| Formula | Space group | Functional | Result |
|---|---|---|---|
| BiTh2N2 | I4/mmm | r²SCAN+rVV10 | width of the transparency window above the lowest plasmon 0.09 eV; spectral width of the hyperbolic region 1.31 eV; chroma C* 15; L* colour parameter 53; a* (redness/greenness) -3; b* color value (+ yellow, − blue) -15 |
| NaIn₂S₃ | No. 164 | r²SCAN+rVV10 | width of the transparency window above the lowest plasmon 1.17 eV; spectral width of the hyperbolic region 1.07 eV; chroma C* 4; L* colour parameter 49; a* (redness/greenness) -2; b* color value (+ yellow, − blue) -3 |
| Li₉Cu₅Si₅ | No. 82 | r2SCAN | width of the transparency window above the lowest plasmon 0.38 eV; spectral width of the hyperbolic region 0.00 eV; chroma C* 77; L* colour parameter 92; a* (redness/greenness) -14; b* color value (+ yellow, − blue) 76 |
| Li₂CaC₆P | No. 156 | r²SCAN+rVV10 | width of the transparency window above the lowest plasmon 0.00 eV; spectral width of the hyperbolic region 1.38 eV; chroma C* 10; L* colour parameter 44; a* (redness/greenness) 9; b* color value (+ yellow, − blue) -5 |
| Ba₄Ge | No. 221 | r2SCAN | width of the transparency window above the lowest plasmon 0.00 eV; spectral width of the hyperbolic region 0.00 eV; chroma C* 1; L* colour parameter 75; a* (redness/greenness) 0.00; b* color value (+ yellow, − blue) 1 |
| AcTe2F | Amm2 | r²SCAN+rVV10 | width of the transparency window above the lowest plasmon 0.00 eV; spectral width of the hyperbolic region 2.21 eV; chroma C* 42; L* colour parameter 76; a* (redness/greenness) 3; b* color value (+ yellow, − blue) 42 |
| MgSc₃Hf₄N₈ | No. 166 | r2SCAN | width of the transparency window above the lowest plasmon 0.91 eV; spectral width of the hyperbolic region 0.00 eV; chroma C* 67; L* colour parameter 59; a* (redness/greenness) 53; b* color value (+ yellow, − blue) 40 |
| LiMg₂Pt₃Sb₃ | No. 44 | r2SCAN | width of the transparency window above the lowest plasmon 0.00 eV; spectral width of the hyperbolic region 0.00 eV; chroma C* 56; L* colour parameter 79; a* (redness/greenness) 13; b* color value (+ yellow, − blue) 55 |
| ScTiN₂ | No. 123 | r2SCAN | width of the transparency window above the lowest plasmon 0.00 eV; spectral width of the hyperbolic region 0.00 eV; chroma C* 9; L* colour parameter 49; a* (redness/greenness) 6; b* color value (+ yellow, − blue) -6 |
| AuZnAl | No. 216 | r2SCAN | width of the transparency window above the lowest plasmon 0.00 eV; spectral width of the hyperbolic region 0.00 eV; chroma C* 23; L* colour parameter 95; a* (redness/greenness) -7; b* color value (+ yellow, − blue) 22 |
| KCu2Se2 | I4/mmm | r²SCAN+rVV10 | width of the transparency window above the lowest plasmon 0.43 eV; spectral width of the hyperbolic region 0.42 eV; chroma C* 18; a* (redness/greenness) -15; b* color value (+ yellow, − blue) 10; lowest principal plasma energy 1.24 eV |
| ThPtP | No. 187 | r2SCAN | width of the transparency window above the lowest plasmon 0.00 eV; spectral width of the hyperbolic region 0.41 eV; chroma C* 11; L* colour parameter 75; a* (redness/greenness) 0.00; b* color value (+ yellow, − blue) 11 |
| NaBi | No. 123 | r²SCAN+rVV10 | width of the transparency window above the lowest plasmon 0.28 eV; spectral width of the hyperbolic region 2.08 eV; chroma C* 1; L* colour parameter 88; a* (redness/greenness) 0.00; b* color value (+ yellow, − blue) -1 |
| CsCl-type YTl | Pm-3m | r2SCAN | width of the transparency window above the lowest plasmon 0.62 eV; spectral width of the hyperbolic region 0.00 eV; chroma C* 4; L* colour parameter 84; a* (redness/greenness) -2; b* color value (+ yellow, − blue) 2 |
| Cs₂Ag₃BH₄ | No. 143 | r²SCAN+rVV10 | width of the transparency window above the lowest plasmon 0.30 eV; spectral width of the hyperbolic region 1.32 eV; chroma C* 30; L* colour parameter 79; a* (redness/greenness) -8; b* color value (+ yellow, − blue) 29 |
| TiOI | No. 59 | r2SCAN | width of the transparency window above the lowest plasmon 0.00 eV; spectral width of the hyperbolic region 1.11 eV; chroma C* 11; L* colour parameter 56; a* (redness/greenness) 10; b* color value (+ yellow, − blue) 4 |
| Li3Zn | R-3m | r2SCAN | width of the transparency window above the lowest plasmon 0.03 eV; spectral width of the hyperbolic region 0.03 eV; chroma C* 18; L* colour parameter 93; a* (redness/greenness) -8; b* color value (+ yellow, − blue) 16 |
| Na₂TiNiH₆ | No. 99 | r²SCAN+rVV10 | width of the transparency window above the lowest plasmon 0.00 eV; spectral width of the hyperbolic region 0.23 eV; chroma C* 8; L* colour parameter 65; a* (redness/greenness) 8; b* color value (+ yellow, − blue) -3 |
| NaSrBiI₂ | No. 139 | r2SCAN | width of the transparency window above the lowest plasmon 0.42 eV; spectral width of the hyperbolic region 1.81 eV; chroma C* 52; L* colour parameter 53; a* (redness/greenness) 48; b* color value (+ yellow, − blue) 20 |
| LiSb₂ | No. 225 | r2SCAN | width of the transparency window above the lowest plasmon 0.45 eV; spectral width of the hyperbolic region 0.00 eV; chroma C* 1; L* colour parameter 98; a* (redness/greenness) 0.00; b* color value (+ yellow, − blue) 1 |
| half-Heusler LiAuSb | - | r2SCAN | width of the transparency window above the lowest plasmon 0.00 eV; spectral width of the hyperbolic region 0.00 eV; chroma C* 55; L* colour parameter 76; a* (redness/greenness) 14; b* color value (+ yellow, − blue) 53 |
| LiCa3F6 | R-3m | r2SCAN | width of the transparency window above the lowest plasmon 8.58 eV; spectral width of the hyperbolic region 1.17 eV; chroma C* 14; L* colour parameter 24; a* (redness/greenness) 2; b* color value (+ yellow, − blue) -14 |
| Hg3NbF6 | P-31m | r2SCAN | width of the transparency window above the lowest plasmon 2.28 eV; spectral width of the hyperbolic region 3.24 eV; chroma C* 4; L* colour parameter 85; a* (redness/greenness) -1; b* color value (+ yellow, − blue) 4 |
| Li2Ca3Hf8N12 | R-3m | r²SCAN+rVV10 | width of the transparency window above the lowest plasmon 0.82 eV; spectral width of the hyperbolic region 0.41 eV; chroma C* 39; L* colour parameter 49; a* (redness/greenness) 38; b* color value (+ yellow, − blue) 6 |